DFT results

* RbKC2O2 (#63), +3% axial strain along [010] at fixed cross-section: CHGNet 0.3.0 (machine-learned potential) strain-induced change in total energy 2.762 meV atom⁻¹, axial stress under uniaxial loading (tensile positive) 1.463 GPa
* In5SnSb2AsTe (#1), (001) plane strained biaxially by +3%: PBEsol strain-induced change in total energy 11.65 meV atom⁻¹, average in-plane normal stress (+ tensile, − compressive) 1.833 GPa